Rb$_{2}$ZrAt$_{6}$ (space group #225)
functional: DFT-HSE06
calculated minimum vertical gap between the valence and conduction bands: 2.10 eV
calculated band gap in the presence of spin-orbit coupling: 1.50 eV
calculated direct gap E$_{g}$,dir with spin-orbit coupling included: 1.50 eV

NaLiPtO$_{3}$ (space group #11)
functional: DFT-HSE06
calculated minimum vertical gap between the valence and conduction bands: 3.55 eV
calculated band gap in the presence of spin-orbit coupling: 3.26 eV
calculated direct gap E$_{g}$,dir with spin-orbit coupling included: 3.50 eV

SrCa$_{2}$I$_{6}$ (space group #12)
functional: DFT-HSE06
calculated minimum vertical gap between the valence and conduction bands: 4.68 eV
calculated band gap in the presence of spin-orbit coupling: 4.21 eV
calculated direct gap E$_{g}$,dir with spin-orbit coupling included: 4.40 eV

YAgF$_{4}$ (space group #65)
functional: DFT-HSE06
calculated minimum vertical gap between the valence and conduction bands: 4.38 eV
calculated band gap in the presence of spin-orbit coupling: 4.25 eV